Simulation summary

[r²SCAN] PtNiSi2 (Pmc21), (010) surface, 17.6 Å film: total DOS at the Fermi energy = 0.460 states/eV per atom
[PBEsol] TiHfGe2(010) surface (P2_1/m, No. 11), thickness t = 11.4 Å: total DOS at the Fermi energy = 0.531 states/eV per atom
[PBEsol] fluorite-type nickel disilicide(111) surface, thickness t = 6.2 Å: total DOS at the Fermi energy = 0.571 states/eV per atom
[LDA] TiPS3 (R-3), sheet, 3 layers: total DOS at the Fermi energy = 0.703 states/eV per atom
[PBE+D3(BJ)] CdSiS3 (P3m1, No. 156), nanosheet, layer count 1: total DOS at the Fermi energy = 0.322 states/eV per atom
[r²SCAN] germanium diselenide, (110)-cut slab, approx. thickness 7 Å, S instead of the outermost Se: total DOS at the Fermi energy = 0.329 states/eV per atom
[LDA] PbSiGe2 (P3m1): total DOS at the Fermi energy = 0.149 states/eV per atom
[AM05] Ga2Se3 (R-3c): total DOS at the Fermi energy = 0.016 states/eV per atom